First-principles data

| Compound | Space group | Functional | Result |
|---|---|---|---|
| Mg6S4SeTe | Cm | r²SCAN+rVV10 | mean electron effective mass 0.26 m_e |
| MgZnMo2N4 | P-3m1 | r2SCAN | lattice constant a 2.902 Å; lattice constant c 10.83 Å; density 7.094 g/cm³; mean distance to the nearest neighbour 2.137 Å; shortest distance from Mo to its first shell of neighbours 2.117 Å; longest distance from Mo to its first shell of neighbours 2.127 Å |